We ran PBEsol on cubic BaTiO3 (space group Pm-3m) (remark: doubtful: it includes the strain energy of another functional's geometry) and found that its energy relative to the P4mm structure is 3.05 meV/atom.